Simulation summary

1. TiGa2Al (#139): PBEsol Debye temperature (elastic) 510.2 K
2. ordered Bi2S1.5Se0.5Te (#160): rVV10 lowest Γ-point phonon frequency excluding acoustic modes (imaginary reported as negative) 17.89 1/cm
3. GaBrI2 (C2/m): HSE06+D3 lowest Γ-point phonon frequency excluding acoustic modes (imaginary reported as negative) 17.63 1/cm
4. Na2HgTe2 (#139): rMGGAC (remark: doubtful) hole effective mass (harmonic mean over directions) 0.859 m_e
5. Ac4N2TeSeI2 (Cm): mBEEF (remark: doubtful: it includes the strain energy of another functional's geometry) mixing energy relative to Ac2NSeI and Ac2NTeI in the C2/m structure 9.252 meV/atom
6. ordered Cs0.5Rb0.5H (#160): HSE06 electron effective mass 0.45 m_e
7. ICl3 (P-1), at 2 GPa: PBEsol+D3 lowest Γ-point phonon frequency excluding acoustic modes (imaginary reported as negative) 61.56 1/cm
8. Zr3Rh2In3 (#189): rVV10 N(E) within ~0.2 eV of EF 0.472 states/eV per atom